Computed values

Compound; System; Theory; Remark; Result
dried amorphous SiO2, with strained, exposed Si and 1.4 free OH per nm²; reaction O-H* + Ge2H6 → O-GeH2(GeH3)* + H2, 1.45 nm² cell, gas at 10 Pa; transition-state theory on r²SCAN+rVV10; "this method missed its lab check on sticking probabilities; one patch of a glass that a learned potential made; the slab has a lower form; with estimated vibrations"; "log10 of the prefactor of the reaction from the adsorbed state in s⁻¹ (250 °C) 11.2; log10 of the rate constant of the reaction from the adsorbed state in s⁻¹ (250 °C) -7.5"
underdense amorphous InGaZnO4 of density 5.53 g/cm³; "In atom (bonded to 5 O; to 6 O without the defect; 2.59 Å from the defect) at an O vacancy holding one H (charge +1; as H on metal; the missing O was bonded to 2 In, 1 Ga and 1 Zn; nearest metals Ga at 1.8 Å, In at 2.2 Å, In at 2.6 Å, Zn at 3.6 Å and Zn at 3.7 Å)"; LAK on r²SCAN geometries; "such values missed their lab check, which had only other elements; a learned potential made the glass; includes a lasting rearrangement of the glass"; quadrupole coupling C_Q of ¹¹⁵In -207 MHz